formula, space group, functional, volume per atom [Å³ per atom]
Mg3Ti2O5, R-3m, r2SCAN meta-GGA, 9.3
CaZnP2O7, P21, r²SCAN+rVV10, 13.2